At the HSE06 level, Pca21-phase ZrO2 doped with 6.25% Gd and 3.12% Ge (cation-site basis) and containing 1.56% compensating O vacancies (O-site basis) (zero external stress, one Zr29Gd2GeO63 SQS supercell, one domain, index 1 for the long axis and 3 for the polar axis, pointing along P relative to fluorite) (remark: not checked against measurements) shows a piezoelectric stress constant e31 of -1.04 C/m², a piezoelectric stress constant e32 of -1.37 C/m², a piezoelectric stress constant e15 of 0.01 C/m² and a piezoelectric stress constant e24 of 0.74 C/m².

At the PBEsol level, polar orthorhombic (Pca21) HfO2 with Ce on 6.25% of the cation sites ((111) film at +3% biaxial strain, one quasi-random Hf30Ce2O64 cell, single domain, axis 1 the long one and 3 along the polarization as counted from fluorite) (remark: not checked against measurements) shows a piezoelectric stress constant e31 of -3.53 C/m², a piezoelectric stress constant e32 of -2.14 C/m², a piezoelectric stress constant e15 of -0.58 C/m² and a piezoelectric stress constant e24 of 0.72 C/m².